In2Ga2BAs5 (R3m, No. 160), biaxially strained by -4.5% in the (0001) plane | PBEsol | DOS near E_F (about ±0.2 eV): 0.100 states/eV per atom | E_strain: 42.63 meV/atom | average in-plane stress (tensile positive): -6.857 GPa
H-type La2Si2O7 (P-1), -0.75% uniaxial strain along [010] | PBEsol | static dielectric constant κ: 15
C4H4I2ZnN2 (C2/c) | LDA | harmonic average of the effective mass of holes over crystal directions: 0.644 m_0
Au2TeBr6 (R-3, No. 148) | rev-vdW-DF2 | theoretical density: 6.283 g/cm^3 | mean NN distance: 2.593 angstrom | lattice parameter a: 6.978 angstrom | mean Au-site bond distance (CN = 3): 2.571 angstrom